Calculated properties

[HSE06 ΔSCF on r2SCAN+rVV10 geometries] NH2/H-terminated Si(100)-(2×1) (one of each per dimer, all NH2 on the same side of the dimer row), surface Si atom (bonded to N and 2 Si, and to O of the adsorbate; 1.5 Å below the adsorbate-free surface's top heavy atom) beside reacted acetic acid (inserted into a surface Si-Si bond), adsorbate coverage of 0.85 per nm² (remark: other products may be lower): Si 2p3/2 core ionization energy (relative to the vacuum level of the surface with no adsorbate, calibrated using one experimental peak) = 104.74 eV, binding energy offset of the silicon 2p3/2 photoemission peak from the substrate's own peak = 1.39 eV